## rock-salt MgO, defect pair of a substitutional boron impurity at the magnesium site and a substitutional aluminum impurity at the magnesium site, charge +1, spin 1/2, about Cs symmetry, nucleus: Al with 6 O at 1.91 to 2.07 Å, part of the defect, 3.5 Å from the atom with the most spin
HSE06 hybrid DFT results
remark: the isotropic part lacks core polarization
principal ²⁷Al hyperfine value (smallest in size): 0.01 MHz
principal ²⁷Al hyperfine value (middle in size): -1.49 MHz
principal ²⁷Al hyperfine value (largest in size): -1.60 MHz

## alpha-Al₂O₃ (space group #167), tantalum interstitial defect, charge 0, spin 1/2, about C1 symmetry, nucleus: Al with 5 O at 1.84 to 2.09 Å, 2.58 Å from the atom with the most spin
HSE06 hybrid DFT results
remark: the isotropic part lacks core polarization
principal ²⁷Al hyperfine value (smallest in size): -84.7 MHz
principal ²⁷Al hyperfine value (middle in size): -86.0 MHz
principal ²⁷Al hyperfine value (largest in size): -89.8 MHz

## wurtzite AlN, substitutional ruthenium impurity at the aluminum site, charge 0, spin 1/2, about C1 symmetry, nucleus: Al with 4 N at 1.86 to 1.89 Å, 3.21 Å from the atom with the most spin
HSE06 hybrid DFT results
remark: the isotropic part lacks core polarization
principal ²⁷Al hyperfine value (smallest in size): 21.5 MHz
principal ²⁷Al hyperfine value (middle in size): 22.0 MHz
principal ²⁷Al hyperfine value (largest in size): 26.5 MHz

## bixbyite In₂O₃ (space group #206), defect pair of a substitutional molybdenum impurity at the indium site and a substitutional aluminum impurity at the indium site, charge +2, spin 1/2, on the In site with 6 O at a mean 2.18 Å and the In site with 6 O at a mean 2.19 Å, about C1 symmetry, nucleus: Al with 5 O at 1.83 to 1.97 Å, part of the defect, 3.53 Å from the atom with the most spin
HSE06 hybrid DFT results
remark: rough, as it's sensitive to the k-mesh; the isotropic part lacks core polarization
principal ²⁷Al hyperfine value (smallest in size): 3.29 MHz
principal ²⁷Al hyperfine value (middle in size): 3.35 MHz
principal ²⁷Al hyperfine value (largest in size): 4.99 MHz

## rutile SnO₂, defect pair of a substitutional tantalum impurity at the tin site and a substitutional aluminum impurity at the tin site, charge +1, spin 1/2, about Cs symmetry, nucleus: Al with 6 O at 1.91 to 2.11 Å, part of the defect, 2.03 Å from the atom with the most spin
HSE06 hybrid DFT results
remark: the isotropic part lacks core polarization
principal ²⁷Al hyperfine value (smallest in size): -14.8 MHz
principal ²⁷Al hyperfine value (middle in size): -17.7 MHz
principal ²⁷Al hyperfine value (largest in size): -17.8 MHz

## zircon-type HfSiO₄, defect pair of a substitutional titanium impurity at the hafnium site and a substitutional aluminum impurity at the silicon site, charge +1, spin 1, about C1 symmetry, nucleus: Al with 4 O at 1.69 to 1.80 Å, part of the defect, 1.8 Å from the atom with the most spin
HSE06 hybrid DFT results
remark: the isotropic part lacks core polarization
principal ²⁷Al hyperfine value (smallest in size): -19.8 MHz
principal ²⁷Al hyperfine value (middle in size): -21.5 MHz
principal ²⁷Al hyperfine value (largest in size): -22.4 MHz

## cubic diamond (C), defect pair of nitrogen on a lattice site and aluminum on a lattice site, charge -1, spin 1/2, about Cs symmetry, nucleus: Al with 1 N at 1.71 Å and 3 C at 1.78 to 1.80 Å, part of the defect, 2.64 Å from the atom with the most spin
HSE06 hybrid DFT results
remark: the isotropic part lacks core polarization
principal ²⁷Al hyperfine value (smallest in size): -1.48 MHz
principal ²⁷Al hyperfine value (middle in size): -3.72 MHz
principal ²⁷Al hyperfine value (largest in size): -3.80 MHz